Simulation summary

Compound & Symmetry & Method & Remark & Computed band gap [eV] \\
\hline
Ni$_8$PdS$_8$ & Fm-3m, cubic & HSE06 & - & 0.00 \\
Co2Zr3B2N3 & I4/mmm & r2SCAN & - & 0.00 \\
MnUSe$_3$ & Cmcm, orthorhombic & HSE06 & - & 1.13 \\
K3Sc(PO4)2 & P-3 & HSE06 & - & 6.39 \\
Ruddlesden–Popper Ba$_3$Zr$_2$O$_7$ & - & HSE06 & - & 4.69 \\
RbAgZrCl6 & P-31c & HSE06 & - & 3.84 \\
HgIn2TeS3 & P1 & HSE06 & - & 1.67 \\
Cs$_3$HoY$_2$S$_6$ & C2/m, monoclinic & HSE06 & 4f levels left out & 3.04 \\
C$_{10}$H$_{22}$O$_4$SeSn$_2$ & P-1, triclinic & HSE06 & - & 4.99 \\
TlBaCeBr$_6$ & P-31c, trigonal & HSE06 & - & 4.63 \\
Rb5NbO4F2 & Amm2 & HSE06 & - & 5.19 \\
Ti$_3$Ni$_3$Ge$_2$Si & P-62m, hexagonal & HSE06 & - & 0.00 \\
SmDyNBrCl2 & C2/m & HSE06 & 4f levels left out & 3.08 \\
NaAgZnF$_4$ & Imma, orthorhombic & r2SCAN & - & 2.24 \\
Sc$_3$In$_2$ & R-3m, rhombohedral & r2SCAN & - & 0.00 \\
RbKGeSe$_2$S & C2/m, monoclinic & HSE06 & - & 2.76 \\
EuGa$_2$Br$_8$ & C2/m, monoclinic & r2SCAN+rVV10 & - & 0.46 \\
VMnCo4Si2 & R-3m & HSE06 & - & 0.00 \\
AuSc$_4$Se$_3$ & P2/c, monoclinic & r2SCAN & - & 0.00 \\
RbCuSbCl$_6$ & P1, triclinic & r2SCAN+rVV10 & - & 1.23 \\
La14CSb8O7 & P4bm & HSE06 & - & 0.00 \\
ScCu4Zn2 & I4/mmm & r2SCAN & - & 0.00 \\
Zn$_3$Ga$_{13}$ & Cm, monoclinic & r2SCAN & - & 0.00 \\
Ba2Cd2O2SeS & P3m1 & HSE06 & - & 2.61 \\